compound & symmetry & system & theory & remark & result & expt. \\
\hline
MgScAlO4 & Imma & - & HSE06 & - & average volume per atom 10.7 Å^3/atom & - \\
NaPb2BiO6(01-15) surface & R3 & - & r2SCAN & may be polar & surface energy per unit area 0.67 J/m^2 & - \\
Rb2OsO5 & I4mm & - & r2SCAN & - & magnetic moment per atom 0.00 μ_B/atom & - \\
K2SiN2(110) surface & Ibam & - & r2SCAN & - & WF 1.63 eV & - \\
Heusler Co2TiSn & Fm-3m & (331) surface & r2SCAN & - & WF 3.87 eV & - \\
Zn5Te4S & Imm2 & - & strained cells' stresses (r²SCAN) & - & longitudinal elastic constant supplied to AMSET 89 GPa & - \\
Zr2Ti2N3 & C2/m & - & r2SCAN & - & ρph(300 K) along the best-conducting direction (r2SCAN, SOC-corrected where applicable) 31.52 uOhm cm & - \\
marcasite-type RuAs2(001) surface & - & - & r2SCAN & - & surface energy per unit area 1.56 J/m^2 & - \\
KBaTa2O6 & P4/mmm & - & r2SCAN & - & volumetric mass density 7.96 g/cc; E_hull (compound itself excluded from the hull) 2 meV atom⁻¹; cohesive energy 6.65 eV/atom; DOS at the Fermi level 0.18 per eV per atom & - \\
Lu2Ir3Si5 & Ibam & - & r2SCAN & - & G-modulus 65 GPa; elastic modulus (E) 174 GPa & - \\
delta-WN & P-6m2 & (10-12) surface & PBEsol & - & surface energy per unit area 1.59 J/m^2 & - \\
A15 Nb3Te & - & - & G₀W₀@r²SCAN & - & inelastic lifetime τ of 2 eV electrons in the G0W0 approximation 10.5 fs; electron IMFP at 2 eV (G0W0) 3.9 nm; electron IMFP at 5 eV (G0W0) 0.6 nm; hot-hole lifetime at 2 eV (G0W0) 8.1 fs; inelastic mean free path (IMFP) of 2 eV holes from G₀W₀ 2.51 nm & - \\
Sr4CaO5 & I4/m & - & r²SCAN0 & - & calculated band-gap energy 5.95 eV & - \\
Fe5IrSi2 & R3m & - & r2SCAN & - & B0 207 GPa & - \\
NiGeTeO6 & P-31c & - & r²SCAN+U & - & formation enthalpy -1.43 eV/atom & - \\
Mg4ZnTe5 & R3m & temperature: 300, grain: 1 & r²SCAN+rVV10 & - & lattice contribution to the thermal conductivity at 300 K, maximized over direction (Boltzmann equation, r2SCAN functional) 9.07 W m⁻¹ K⁻¹; mean κ_lat at 300 K with no phonon–isotope scattering (r2SCAN phonon BTE) 8.91 W m⁻¹ K⁻¹; four-phonon scattering rate of heat-carrying phonons normalized to their total rate at 300 K (Boltzmann equation, r2SCAN functional) 17.5 %; MFP below which phonons contribute 50% of κ_lat at 300 K (r²SCAN, BTE) 74.7 nm; lattice thermal conductivity along the a axis at 300 K from the Boltzmann transport equation with r2SCAN 9.07 W m⁻¹ K⁻¹; r2SCAN lattice thermal conductivity κL in the b direction at 300 K from the phonon Boltzmann equation 9.07 W m⁻¹ K⁻¹ & - \\
Ag2HgGeTe2S2 & C2 & - & r2SCAN & - & formation enthalpy -0.20 eV/atom & - \\
CaNdB12(100) surface & Fm-3m & - & r2SCAN & - & surface energy per unit area 2.61 J/m^2 & - \\
Ba3Mn2O8 & R-3m & - & PBEsol+DMFT at 600 K with no U on the anions & - & optical absorption edge of the insulator at α = 5 μm⁻¹ from dynamical mean-field theory 1.3 eV; optical absorption coefficient α at λ = 633 nm (DMFT) 2.1 per μm; reflectivity at 633 nm (DMFT) 14 %; calculated paramagnetic bandgap Eg in the dynamical mean-field theory optics calculation 0.7 eV; DMFT solar absorptance of a 200 nm film 39 % & - \\
scheelite-type SrMoO4 & I4_1/a & - & r²SCANh & - & calculated minimum vertical gap between the valence and conduction bands 5.09 eV; calculated band gap with SOC 5.08 eV; volumetric mass density 4.71 g/cc; E_hull (compound itself excluded from the hull) -262 meV atom⁻¹ & density = 4.662 g/cm³ (scheelite) \\
LaMnSbO6 & P312 & - & r2SCAN & - & max. atomic moment 2.52 μ_B; saturation magnetisation μ_0M_s 0.00 T; energy of the lowest non-ferromagnetic order relative to the ferromagnetic state -3 meV per magnetic atom & - \\
Sr3ZnON2 & P4/mmm & - & self-consistent phonons (a learned potential corrected by r²SCAN, on DFT's structure as the potential relaxed it when warm) & - & SCPH lattice vibrational free energy at 600 K (r2SCAN-corrected machine-learned force field) -112.6 meV atom⁻¹; mean atomic volume at 600 K by SCPH with an r²SCAN-corrected machine-learned force field 18.85 Å^3/atom; vibrational anharmonicity σ at 600 K calculated by SCPH with an r2SCAN-corrected machine-learning force field 0.385 & - \\
Ta3NbC2 & P3m1 & - & r²SCAN, with independent particles & - & film k at 365 nm 2.36; refractive index n of the film at 365 nm 2.94 & - \\
BiMgO3 & P2_1/c & - & r²SCAN with the gap of HSE06, with independent particles & - & film k at 193 nm 1.07; refractive index n of the film at 193 nm 2.40 & - \\